DFT results

Na2US3 (010) in C2/m, 17.8 Å thick film by DFT-PBEsol => average nearest-neighbor distance ⟨d_NN⟩ 2.679 Å, slab thickness d between the centres of the outermost atoms 16.23 Å, minimum distance between any two atoms 2.498 Å
SnSb2Te4 in R-3m, substitutional titanium on the tin site, 1 out of 4 by r2SCAN+rVV10 (remark: doubtful: the run may have ended in a false, metastable or unconverged electronic or spin state) => net spin magnetic moment per cell 1.96 μB
Ni8CuAu2 in C2/m by DFT-PBEsol => density of states N(E) averaged over approximately E_F ± 0.4 eV 1.442 states/eV per atom, near-E_F spin polarization -53.72 %, largest local magnetic moment (spin contribution) 0.629 μB, enthalpy of mixing ΔH_mix from the C2/m end members Ni8Cu3 and Ni8Au3 -7.605 meV per atom
Y3RhGa3Sn2 in P-62m by PET-MAD-S 1.6 (machine-learned potential) => G_H 44.32 GPa, Hill Young's modulus E_H 109.7 GPa, elastic tensor component C11 105.2 GPa, elastic tensor component C12 39.66 GPa, elastic tensor component C13 46.64 GPa, elastic tensor component C33 169.0 GPa
CuBSSe in Cc, substitutional phosphorus on the sulfur site, 1 out of 10 by DFT-r2SCAN => a-axis lattice constant 7.276 Å, lattice constant b 7.280 Å, unit cell dimension c 5.862 Å, ⟨d⟩ from the doped site to its 2 NNs 1.948 Å, volume change per atom 0.216 %
Ru2PtGa3, thin (010)-oriented layer, approx. thickness: 13 Å, orientation: {110} (parent cubic basis) by DFT-PBEsol => work function φ 4.83 eV
Zr5GaCd2 in I4/mcm by DFT-PBEsol => mean atomic volume 20.6 Å³/atom
BaTa4O6 in P4/mmm, K substituting for Ba, 1 in 4 by vdW-DF2 (remark: doubtful: it includes the strain energy of another functional's geometry) => substitution energy E_sub 1.34 eV
Ta3Nb4N7 in Amm2 by DFT-r2SCAN => a-axis lattice constant 2.880 Å, lattice constant b 2.946 Å, unit cell dimension c 35.73 Å
SrNi2Si2 (101) in I4/mmm, 11.2 Å thick film by DFT-PBEsol => work function φ 4.43 eV
ordered ZrIn0.5Al0.5 (100) in I-4m2, 6.2 Å thick film by DFT-r2SCAN => density of states N(E) averaged over approximately E_F ± 0.2 eV 0.934 states/eV per atom
Gd2O3, thin (11-20)-oriented layer, around 7 angstroms thick, outermost gadolinium swapped out for gallium by HISS => magnetic moment per atom 1.40 μB per atom
Sc5S6 in C2/m by PET-OMat-S (machine-learned potential) => G_H 52.65 GPa, Hill Young's modulus E_H 129.7 GPa, Voigt-Reuss-Hill Poisson ratio ν_VRH 0.232, polycrystalline longitudinal sound velocity 6.762 km/s, polycrystalline transverse sound velocity 3.997 km/s, Θ_D (elastic) 493.1 K
HfPtAl (10-10) in P-62m, 12.3 Å thick film by r2SCAN+SOC => surface energy 2.27 J/m2
Au5Cu in P-62m, (10-10) surface, 8.5 Å film by HSEsol => calculated bandgap energy 0.00 eV
Ti3TaC in C2/m, substitutional nitrogen on the carbon site, 1 out of 6 by DFT-PBEsol => substitution energy E_sub -2.32 eV
MgRhPdZn (110) in F-43m, 8.6 Å thick film by DFT-PBEsol (remark: doubtful) => density of states N(E) averaged over approximately E_F ± 0.2 eV 0.340 states/eV per atom
NbRu3Si2 in P4/mmm, substitutional manganese on the ruthenium site (13-fold site), 1 out of 12 by SOGGA => density of states N(E) averaged over approximately E_F ± 0.4 eV 0.572 states/eV per atom
Cr5WOs2S8 in P1 by DFT-PBEsol => E_form -0.47 eV atom⁻¹
ordered CoGa0.75Al0.25 in P4/mmm by DFT-HSE06 (remark: doubtful: it includes the strain energy of another functional's geometry) => E_form -0.16 eV atom⁻¹
Ti2WCuAl8 in Amm2, substitutional mercury on the aluminum site (next to 6 Al, 2 Cu, 2 Ti and 2 W), 1 out of 24 by BEEF-vdW => density of states N(E) averaged over approximately E_F ± 0.4 eV 0.427 states/eV per atom
MnFe2Co8Ni (010) in Cmm2, 10.5 Å thick film by HSE12 (remark: doubtful: it includes the strain energy of another functional's geometry) => surface energy 1.28 J/m2
ordered Ga0.75Al0.25P0.5Sb0.5 in Cmm2 by DFT-r2SCAN => calculated largest eigenvalue gap in the neighborhood of the Fermi level 0.594 eV, calculated E_LUMO − E_HOMO 0.594 eV
ZnS in P3m1, substitutional tantalum on the zinc site (site 2 of 8), 1 out of 24 by DFT-r2SCAN => substitution energy E_sub 3.43 eV
LaBS3 (100) in P21/m, 15.1 Å thick film by DFT (LDA) => E_vac − E_VBM 5.79 eV
Po4S5O3 in P-43m by DFT-r2SCAN (remark: doubtful: the cell and its end members may not have kept one structure) => enthalpy of mixing ΔH_mix from the Fm-3m end members PoO2 and PoS2 315.2 meV per atom
ordered Ba0.5Ca1.5Ge in Pmc21 by HISS+SOC => calculated bandgap energy 0.81 eV
SrCuCrAs2 (100) in I-4m2, 4.0 Å thick film by r2SCAN+rVV10 => work function φ 4.29 eV
BaMg2Bi2 in I4/mmm, neutral magnesium vacancy, supercell size: 45 atoms, reference: pure elements by DFT-PBEsol (remark: doubtful) => defect formation energy 1.15 eV
Ti3Ru3Ni2Al2 (010) in Amm2, 4.1 Å thick film by DFT-r2SCAN => calculated bandgap energy 0.00 eV
Ti2Mo (001) in I4/mmm, 4.7 Å thick film by DFT-r2SCAN => average nearest-neighbor distance ⟨d_NN⟩ 2.671 Å, slab thickness d between the centres of the outermost atoms 2.801 Å, minimum distance between any two atoms 2.671 Å
Cr3Si in Pm-3n, Cd substituting for Cr, 1 in 24 by DFT-PBEsol => density of states N(E) averaged over approximately E_F ± 0.4 eV 0.747 states/eV per atom